When RbKBaCu (P-3m1, No. 164) is calculated with r²SCAN, the theoretical energy gap is 0.00 eV.
We ran r²SCAN on BaGdO3 (R-3c) and found that its largest atom-resolved magnetic moment is 6.64 Bohr magnetons, its μ_0M_s is 0.84 T, its absolute spin polarisation at the Fermi level is 100 % and its min(E$_{non}$-FM) − E$_{FM}$ is 64 meV per magnetic atom.
When MgSi$_{16}$O$_{32}$ (P2/m, No. 10) is calculated with r²SCAN, the ρ is 1.98 g/cm3, the E$_{compound}$ − E$_{competing}$ phases is 87 meV atom⁻¹ and the cohesive energy is 6.32 eV/atom.
We ran r²SCAN on IrTaO4 (P-421m) and found that its theoretical energy gap is 1.57 eV.